Simulation summary

r²SCAN+U predicts that Na<sub>2</sub>MnPd<sub>2</sub>O<sub>6</sub> (C2/m) has an energy offset ΔE to the next same-spin valence band of 0.32 eV. r²SCAN+U+rVV10 shifted to the HSE06 gap gives TlMnFeCl<sub>6</sub> (P312) a static refractive index n(0) of 1.96, an electronic dielectric constant of 3.84, a refractive index n (λ = 589 nm) of 2.23, a long-wavelength birefringence of 0.000, a birefringence at 589 nm of 0.035 and a direct absorption onset at α = 1 μm⁻¹ of 2.10 eV. DFT (r2SCAN) predicts that ordered Y<sub>3</sub>In<sub>0.5</sub>Al<sub>0.5</sub> (P4/mmm) has an Y 4d partial density of states at the Fermi level per eV per Y atom of 0.80, an In 5s partial density of states at the Fermi level per eV per In atom of 0.004, an In 5p partial density of states at the Fermi level per eV per In atom of 0.16 and an Al 3p partial density of states at the Fermi level per eV per Al atom of 0.18. r²SCAN+rVV10 predicts that Mg6RhBi2 (Immm) has an imaginary dielectric function ε<sub>2</sub> (interband only) at 3 eV of 13 and an imaginary dielectric function ε<sub>2</sub> (interband only) at 5 eV of 6.1. DFT (r2SCAN) gives LiZn<sub>2</sub>F<sub>5</sub> (Cmcm) a hole effective mass along [001] of 1.8 m_e and an a-axis hole effective mass of 2.7 m_e. DFT (r2SCAN) predicts that Rb3K2IO6 (C2/m) has a heat of formation of -1.33 eV/atom. DFT (r2SCAN) gives Mg<sub>14</sub>BiSb (P-6m2) an atomic volume of 23.0 A^3/atom. DFT (r2SCAN) predicts that VRh<sub>5</sub>Zn<sub>2</sub> (I4/mmm) has an elastic tensor component C<sub>11</sub> of 357 GPa, an elastic tensor component C<sub>12</sub> of 154 GPa, an elastic tensor component C<sub>13</sub> of 189 GPa, an elastic tensor component C<sub>33</sub> of 286 GPa, an elastic tensor component C<sub>44</sub> of 151 GPa and an elastic tensor component C<sub>66</sub> of 146 GPa. r²SCAN+rVV10 predicts that HfSnS<sub>4</sub> (P2/m) has an elastic tensor component C<sub>44</sub> of 9.5 GPa, an elastic tensor component C<sub>55</sub> of 8.8 GPa, an elastic tensor component C<sub>66</sub> of 42.5 GPa, an elastic tensor component C<sub>15</sub> of -2.1 GPa, an elastic tensor component C<sub>25</sub> of 2.2 GPa and an elastic tensor component C<sub>35</sub> of -0.3 GPa. DFT (r2SCAN) predicts that Sc<sub>2</sub>RhCu (Pmma) has a principal EFG component V<sub>zz</sub> at the Rh site of -0.49 ×10²¹ V/m², an EFG asymmetry parameter η at the Rh site of 0.05, a principal EFG component V<sub>zz</sub> at the Cu site of 0.44 ×10²¹ V/m², an EFG asymmetry parameter η at the Cu site of 0.32, a magnitude of e²qQ/h at the Cu site of 2.32 MHz and a highest zero-field quadrupole resonance frequency of the Cu nuclei of 1.18 MHz. r²SCAN+SOC gives MgHg<sub>2</sub>Se<sub>3</sub> (Imm2) a spin-orbit splitting energy Δ<sub>0</sub> of the valence band of 0.27 eV, a valence-band spin-splitting energy of 1 meV, a valence-band spin-splitting coefficient α of 0.10 eV Å, a CB spin splitting of 0.00 meV and a spin-splitting parameter α of the conduction band of 0.16 eV Å. DFT (r2SCAN) gives Ti<sub>5</sub>P<sub>2</sub> (C2/c) an unscreened plasma frequency of 2.04 eV, a root-mean-square Fermi velocity of 1.84 ×10⁵ m/s, a figure of merit ρ<sub>0λ</sub> of 23.3 ×10⁻¹⁶ Ω m², an ω<sub>p</sub>,min of 1.97 eV, a maximum plasma frequency of 2.08 eV and a product of bulk resistivity and mean free path (ρ<sub>0λ</sub>) along the optimal axis of 22.2 ×10⁻¹⁶ Ω m². DFT (r2SCAN) predicts that K<sub>2</sub>PdRh<sub>2</sub>O<sub>6</sub> (C2/m) has an a-axis hole effective mass of 6.6 m_e, a hole effective mass along the b axis of 6.9 m_e and a hole effective mass m<sub>h</sub>* normal to the (001) plane of 22 m_e. r²SCAN+rVV10 predicts that C8H5CrNO3 (P21/c) has an average Bader volume per N atom of 14.8 Å3, an average Bader volume per H atom of 5.6 Å3, an average Bader volume per Cr atom of 8.9 Å3, an average Bader volume per C atom of 10.2 Å3 and an average Bader volume per O atom of 19.5 Å3. r²SCAN+rVV10 gives C<sub>14</sub>H<sub>12</sub>FNO<sub>2</sub> (Pc) a splitting of the top two valence bands of 0.00 eV. DFT (r2SCAN) gives Rh<sub>3</sub>SnB (R-3m) an atomic volume of 14.2 A^3/atom.